First-principles data

DFT (r2SCAN) run on K4Ca2Cd2Bi3Sb in Fmm2 finished: E_f = -0.7 eV atom⁻¹
DFT-PBEsol run on RhCu8 in I4/mmm finished: E_f = 0.0 eV atom⁻¹
hybrid DFT (HSE06) run on Ca2N2F in C2/c finished: E_f = -1.5 eV atom⁻¹
hybrid DFT (HSE06) run on Ta2Mo2CN in Pm (remark: doubtful: it includes the strain energy of another functional's geometry) finished: E_f = -0.5 eV atom⁻¹
DFT (r2SCAN) run on Cs3H2F in P-3m1 finished: E_f = -1.1 eV atom⁻¹
MS-B86bl run on CrRh4 in I4/mmm finished: E_f = 0.0 eV atom⁻¹
PET-OMat-S (machine-learned potential) run on Hf2VAu in P4/mmm finished: E_f = -0.2 eV atom⁻¹
DFT-PBEsol run on ZrTiZn in P4/nmm finished: E_f = -0.2 eV atom⁻¹
r2SCAN+D3(BJ)-ATM run on CaIn2S4 in Cccm finished: E_f = -1.3 eV atom⁻¹
SevenNet-0 (machine-learned potential) run on TiRu7 in P-6m2 finished: E_f = 0.0 eV atom⁻¹
PBEsol+D3(BJ) run on InAuI2 in C2/m finished: E_f = -0.4 eV atom⁻¹
PBEsol+SOC run on ZrAgZn2 in Fm-3m finished: E_f = -0.2 eV atom⁻¹
vdW-DF2 run on KLuRuH6 in F-43m finished: E_f = -0.5 eV atom⁻¹
SevenNet-l3i5 (machine-learned potential) run on La2O2Te in P-3m1 finished: E_f = -3.0 eV atom⁻¹
PET-MAD-S 1.6 (machine-learned potential) run on ZrPdIn2 in P4/mmm finished: E_f = -0.5 eV atom⁻¹
r2SCAN+D3(BJ) run on Rb4BeAs2 in R-3m (remark: doubtful: it includes the strain energy of another functional's geometry) finished: E_f = -0.5 eV atom⁻¹